Computed values

* Sc₃In₃ZrSe₈ (R-3m, #166): r²SCAN E_f -1.42 eV atom⁻¹
* KBaP (F-43m): PBEsol average volume per atom 35.6 Å³ per atom
* HfNi₂Si₂ (I4/mmm, #139), -2% uniaxial deformation along [001]: revTPSS N(E) within ~0.2 eV of EF 0.483 states/eV per atom, strain energy 2.821 meV atom⁻¹, tension-positive uniaxial stress -3.392 GPa
* ScIn₂AlO₆ (C2/m, #12): SG4 average electron effective mass 0.30 mₑ
* W₆PtGa (Pm-3, #200): r²SCAN average volume per atom 15.5 Å³ per atom
* zirconium monosulfide (ZrS) (P4/nmm, #129): PET-OMat-S (machine-learned potential) lowest optical phonon frequency at Γ (imaginary shown as negative) 39.24 cm⁻¹
* AlGa3Se6 (Cm): r²SCAN mean electronic dielectric constant ε∞ 5.273, orientationally averaged refractive index in the long-wavelength limit 2.296
* Ga2PN (P4/mmm): RPA@r2SCAN (remark: doubtful: the cell and its end members may not have kept one structure) E_mix (ref. GaN and GaP, both Fm-3m) 437.5 meV atom⁻¹